DFT results

At the rev-vdW-DF2 level, SiHCl3 on Si-terminated Mo3Si(110) with a preadsorbed CO density of 3.0 × 10¹⁴ cm⁻² (surface cell area 1.35 nm²) (remark: this method missed its lab check on clean surfaces) shows an energy of adsorption (negative = exothermic) of -0.56 eV and a weakening of adsorption relative to the clean surface (positive if weaker) of -0.07 eV.

At the rev-vdW-DF2 level, Si3H8 on Ni/Si-terminated NiSi(111) with 1.3 iPr-amd nm⁻² preadsorbed (1.54 nm² cell, iPr-amd: N,N'-diisopropylacetamidinate) (remark: this method missed its lab check on clean surfaces; an adsorbed state may be short-lived; only a state on top of the layer, and a chemisorbed one may have been missed; it may split as it lands) shows an energy of adsorption (negative = exothermic) of -0.52 eV.

According to r²SCAN+rVV10, B2H6/aminated m-HfO2(001) (3.8 μ-NH2 and 3.8 μ-OH per nm²) (intact molecule, surface coverage 0.95 nm^-2) (remark: not checked against measurements; the surface is metastable, as it has a lower form) has an adsorption energy, defined as E(adsorbate/surface) − E(surface) − E(free adsorbate) of -0.41 eV.

At the RPBE//rev-vdW-DF2 level, HCOOH on N(CH3)2-precovered Mo(110) (2.7 N(CH3)2/nm²) (surface cell area 1.12 nm²) (remark: the same calculation in rev-vdW-DF2 missed its lab check on clean surfaces) shows an energy of adsorption (negative = exothermic) of -0.43 eV and a weakening of adsorption relative to the clean surface (positive if weaker) of 0.24 eV.

At the rev-vdW-DF2 level, ScCp3 adsorbed on Al/Sc-terminated Al3Sc(111) precovered with 2.5 (Cp) per nm² (2.03 nm² cell) (remark: this method missed its lab check on clean surfaces; the surface itself rearranges; an adsorbed state may be short-lived) shows an energy of adsorption (negative = exothermic) of -0.95 eV and a weakening of adsorption relative to the clean surface (positive if weaker) of 0.53 eV.

At the RPBE-D3//r²SCAN+rVV10 level, CH4 adsorbed on bare amorphous Al2O3 (coverage 0.90 per nm², intact) (remark: not checked against measurements; one small patch, and a learned potential made the glass) shows an adsorption energy, defined as E(adsorbate/surface) − E(surface) − E(free adsorbate) of -0.22 eV.

At the RPBE//rev-vdW-DF2 level, H2O on Cl-precovered Ru(0001) (6.9 Cl/nm²) (surface cell area 1.02 nm²) (remark: the same calculation in rev-vdW-DF2 missed its lab check on clean surfaces) shows an energy of adsorption (negative = exothermic) of -0.17 eV and a weakening of adsorption relative to the clean surface (positive if weaker) of 0.00 eV.

According to r²SCAN+rVV10, AlMe2(OiPr) adsorbed on bare Cu2O(111) (intact molecule, surface coverage 0.81 nm^-2) (remark: not checked against measurements; counts from the monomer, though the vapour can be largely dimers; at best metastable, as a reacted form is lower in r2SCAN+rVV10) has an adsorption energy, defined as E(adsorbate/surface) − E(surface) − E(free adsorbate) of -3.07 eV.

According to rev-vdW-DF2//r²SCAN+rVV10, hexafluorobutadiene adsorbed on a free monolayer of WS2 (intact molecule, surface coverage 0.72 nm^-2) (remark: not checked against measurements) has an adsorption energy, defined as E(adsorbate/surface) − E(surface) − E(free adsorbate) of -0.37 eV.

At the r²SCAN+rVV10//rev-vdW-DF2 level, CH3 on the Co/Si-terminated (100) surface of CoSi at an initial CH2CHCH2 coverage of 3.4 nm⁻² (surface cell area 1.17 nm²) (remark: the same calculation in rev-vdW-DF2 missed its lab check on clean surfaces; the slab's lower magnetic state isn't used) shows an energy of adsorption (negative = exothermic) of -1.69 eV and a weakening of adsorption relative to the clean surface (positive if weaker) of 0.58 eV.

According to rev-vdW-DF2//r²SCAN+rVV10, C2H4 on the pristine bixbyite Y2O3 (111) surface (intact molecule, surface coverage 0.52 nm^-2) has an adsorption energy, defined as E(adsorbate/surface) − E(surface) − E(free adsorbate) of -0.52 eV.

According to HSE06-D3//r²SCAN+rVV10, SiMe3(NMe2) adsorbed on fluorinated hexagonal La2O3(0001), with 15.0 F per nm² (intact molecule, surface coverage 0.83 nm^-2) (remark: not checked against measurements; one of several forms of this termination; the surface is metastable, as it has a lower form) has an adsorption energy, defined as E(adsorbate/surface) − E(surface) − E(free adsorbate) of -1.30 eV.

According to optB88-vdW//rev-vdW-DF2, Ir(acac)(CO)2 adsorbed on Ir(211) precovered with 6.6 CH3 per nm² (1.82 nm² cell, acac: acetylacetonate) (remark: the same calculation in rev-vdW-DF2 missed its lab check on clean surfaces) has an energy of adsorption (negative = exothermic) of -1.46 eV and a weakening of adsorption relative to the clean surface (positive if weaker) of 2.79 eV.

At the r²SCAN+rVV10 level, adsorbed SiF4 on clean In0.5Ga0.5As(110) (intact molecule, surface coverage 0.69 nm^-2) (remark: this method missed its lab check; the alloy is an ordered stand-in) shows an adsorption energy, defined as E(adsorbate/surface) − E(surface) − E(free adsorbate) of -0.42 eV.

At the r²SCAN+rVV10//rev-vdW-DF2 level, CH3* on NiSi2(111) (Si-terminated) with 9.5 Cl per nm² pre-adsorbed (surface cell area 1.15 nm²) (remark: the same calculation in rev-vdW-DF2 missed its lab check on clean surfaces; the surface itself rearranges; the layer rearranges into a higher form than its reference, and a lower one may exist) shows an energy of adsorption (negative = exothermic) of -1.63 eV and a weakening of adsorption relative to the clean surface (positive if weaker) of 1.07 eV.

At the RPBE//rev-vdW-DF2 level, Rh(CH2CHCH2)3 on O-precovered Rh(211) (7.9 O/nm²) (surface cell area 1.78 nm²) (remark: the same calculation in rev-vdW-DF2 missed its lab check on clean surfaces) shows an energy of adsorption (negative = exothermic) of 0.82 eV.

At the RPBE//rev-vdW-DF2 level, SiH4 on silicon-terminated CoSi2(111) with a pre-existing 1,4-diisopropyl-1,4-diazabutadiene (iPr-DAD) coverage of 0.7 per nm² (1.49 nm² cell, iPr-dad: 1,4-diisopropyl-1,4-diazabutadiene) (remark: the same calculation in rev-vdW-DF2 missed its lab check on clean surfaces) shows an energy of adsorption (negative = exothermic) of 0.10 eV.

At the HSE06-D3//r²SCAN+rVV10 level, iPrOH adsorbed on Si(111), with one Cl on each top Si atom (coverage 0.87 per nm², intact) (remark: not checked against measurements) shows an adsorption energy, defined as E(adsorbate/surface) − E(surface) − E(free adsorbate) of -0.26 eV.

At the rev-vdW-DF2//r²SCAN+rVV10 level, W(NtBu)2(NMe2)2 adsorbed on bare GaAs(110) (intact molecule, surface coverage 0.55 nm^-2) (remark: the same calculation in r2SCAN+rVV10 missed its lab check) shows an adsorption energy, defined as E(adsorbate/surface) − E(surface) − E(free adsorbate) of -1.12 eV.

At the HSE06-D3//r²SCAN+rVV10 level, H2O2 adsorbed on bare GaN(10-10) (coverage 1.01 per nm², intact) (remark: not checked against measurements; at best metastable, as a reacted form is lower in r2SCAN+rVV10) shows an adsorption energy, defined as E(adsorbate/surface) − E(surface) − E(free adsorbate) of -1.33 eV.

At the rev-vdW-DF2 level, SiH2Cl2 on F-covered, Si-terminated TiSi2(111) (C54 phase, F coverage 15.4 nm⁻²) (surface cell area 1.36 nm²) (remark: this method missed its lab check on clean surfaces; the surface itself rearranges; the layer rearranges into a lower form than its reference; may include a further rebuilding of the surface) shows an energy of adsorption (negative = exothermic) of -0.35 eV.

At the HSE06-D3//r²SCAN+rVV10 level, C2H4/α-cristobalite SiO2(101) with 4.9 F nm⁻² (intact molecule, surface coverage 0.61 nm^-2) (remark: not checked against measurements) shows an adsorption energy, defined as E(adsorbate/surface) − E(surface) − E(free adsorbate) of -0.27 eV.

At the rev-vdW-DF2 level, TaF5 adsorbed on Al-terminated Al3Ta(110) precovered with 17.2 Al per nm² (1.4 nm² cell) (remark: this method missed its lab check on clean surfaces) shows an energy of adsorption (negative = exothermic) of -0.87 eV and a weakening of adsorption relative to the clean surface (positive if weaker) of 1.34 eV.

According to RPBE//rev-vdW-DF2, RuCp2 adsorbed on Al-terminated RuAl(100) precovered with 16.1 H per nm² (surface cell area 1.61 nm²) (remark: the same calculation in rev-vdW-DF2 missed its lab check on clean surfaces) has an energy of adsorption (negative = exothermic) of -0.56 eV.

According to optB88-vdW//rev-vdW-DF2, TiBr4* on Al3Ti(110) (Al-terminated) with 7.1 Br per nm² pre-adsorbed (surface cell area 1.4 nm²) (remark: the same calculation in rev-vdW-DF2 missed its lab check on clean surfaces; the surface itself rearranges; the layer has a lower arrangement that the search missed; may include a further rebuilding of the surface) has an energy of adsorption (negative = exothermic) of -0.60 eV.

According to r²SCAN+rVV10//rev-vdW-DF2, atomic Cl adsorbed on Al-terminated NiAl(100) (remark: the same calculation in rev-vdW-DF2 missed its lab check) has an energy of adsorption (negative = exothermic) of -4.45 eV and an E_f (vs. HCl(g), H2(g)) of -2.18 eV.

At the r²SCAN+rVV10//rev-vdW-DF2 level, Si2H6 adsorbed on the Br-precovered (6.5 nm⁻²), Si-terminated (112) surface of tetragonal MoSi2 (surface cell area 1.24 nm²) (remark: the same calculation in rev-vdW-DF2 missed its lab check on clean surfaces; the surface itself rearranges; the layer has a lower arrangement that the search missed) shows an energy of adsorption (negative = exothermic) of -0.37 eV and a weakening of adsorption relative to the clean surface (positive if weaker) of 0.01 eV.

According to rev-vdW-DF2, SiH3(NMe2) adsorbed on Pt(111), with a quarter layer of O in fcc hollows (2×2) (intact molecule, surface coverage 0.94 nm^-2) (remark: not checked against measurements; at best metastable, as a reacted form is lower in r2SCAN+rVV10) has an adsorption energy, defined as E(adsorbate/surface) − E(surface) − E(free adsorbate) of -1.00 eV.

At the optB88-vdW//rev-vdW-DF2 level, CH4 adsorbed on Al/Ir-terminated IrAl(110) precovered with 7.8 CH3 per nm² (1.02 nm² cell) (remark: the same calculation in rev-vdW-DF2 missed its lab check on clean surfaces) shows an energy of adsorption (negative = exothermic) of -0.16 eV and a weakening of adsorption relative to the clean surface (positive if weaker) of -0.01 eV.

At the rev-vdW-DF2//r²SCAN+rVV10 level, clean monoclinic ZrO2(001) substrate after MoO2Cl2 adsorption (intact molecule, surface coverage 0.93 nm^-2) (remark: not checked against measurements; partly dissociated, with a bond stretched by over 18%; the surface is metastable, as it has a lower form; at best metastable, as a reacted form is lower in r2SCAN+rVV10; a bond of the surface opens) shows an adsorption energy, defined as E(adsorbate/surface) − E(surface) − E(free adsorbate) of -2.89 eV.

At the r²SCAN+rVV10//rev-vdW-DF2 level, atomic Cl adsorbed on Al/Co-terminated CoAl(110) precovered with 13.2 Al per nm² (surface cell area 0.91 nm²) (remark: the same calculation in rev-vdW-DF2 missed its lab check on clean surfaces; the surface itself rearranges; the slab's lower magnetic state isn't used) shows an energy of adsorption (negative = exothermic) of -4.19 eV and a weakening of adsorption relative to the clean surface (positive if weaker) of -0.20 eV.

At the HSE06-D3//r²SCAN+rVV10 level, O3 on MgO(111) after fluorination, bearing 13.1 bridging F per square nanometre (intact molecule, surface coverage 1.09 nm^-2) (remark: not checked against measurements) shows an adsorption energy, defined as E(adsorbate/surface) − E(surface) − E(free adsorbate) of -0.15 eV.